First-principles data

| formula | symmetry | method | result |
|---|---|---|---|
| AlGa₂Hf | I4̄m2 | r²SCAN | real part of the dielectric function at 633 nm 15; Im(ε) at 633 nm 18 |
| Heusler Rh2MnSn | Fm-3m | r²SCAN | ε″ (interband, 3 eV) 11; ε″ (interband, 5 eV) 10 |
| Co₃MnTi₄ | P4/mmm | r²SCAN | volume-normalized absorption cross section of a small nanosphere in water (400–700 nm) 7.7 μm²/μm³; volume-normalized absorption cross section of a small nanosphere in water (700–1350 nm) 4.2 μm²/μm³ |
| Cl₆Cs₂Pb | Fm3̄m | r2SCAN+rVV10 | electron occupation of the 5p subshell per cesium atom 6.0; mean energy of the filled cesium 5p states measured from the valence band edge -5.59 eV; electron occupation of the 6s subshell per lead atom 1.3; mean energy of the filled lead 6s states measured from the valence band edge -7.51 eV; electron occupation of the 6p subshell per lead atom 1.7; electron occupation of the 3p subshell per chlorine atom 5.5 |
| Ag₆Ca₁₂Sn | Im3̄ | r²SCAN | Sn-site V_zz 0.00 ×10²¹ V/m² |
| Mo₉Ta₂ | C2/m | r²SCAN | minimum Mo–Mo interatomic distance 2.71 Å; closest Ta–Mo contact distance 2.77 Å |
| F₄Te | P2₁2₁2₁ | r2SCAN+rVV10 | mean Bader atomic volume of tellurium 15.2 Å³; mean Bader atomic volume of fluorine 14.9 Å³ |
| Au₄Ca₃Cu₂ | C2/m | r²SCAN | C46 0.1 GPa |
| Ga₂Mn₂Sn | C2/m | r²SCAN | magnetic moment per atom 0.0 μB/atom |
| CsGa3 | I-4m2 | r²SCAN | density of states effective mass for electrons 0.57 m_0; effective density of states at the conduction band edge at room temperature 1.1e+19 cm⁻³; energy offset of the second conduction band from the first 0.60 eV; hole eff. mass 0.23 m_0; density-of-states mass m_d* for holes 1.7 m_0; effective DOS N_v (T = 300 K) 5.8e+19 cm⁻³ |
| AlPt₂Ta | P4/mmm | r²SCAN | theoretical band gap with SOC 0.00 eV |
| Sc4ZrIn5 | P4/mmm | r²SCAN | formation energy per atom -0.5 eV atom⁻¹ |